First-principles data

titanium monosilicide (TiSi) in Pnma, randomly distributed substitutional N on Si sites, 6.2 defects per 100 lattice sites, i.e. 12% of the Si sublattice
functional: GGA-PBEsol
remark: many defects may have changed form on relaxing
typical d_NN(N–N): 3.44 Å
typical shortest N–Si distance for each N atom: 2.89 Å
typical shortest N–Ti distance for each N atom: 1.94 Å
typical d_NN(Si–Si): 2.38 Å
typical shortest Si–Ti distance for each Si atom: 2.51 Å
typical d_NN(Ti–Ti): 3.02 Å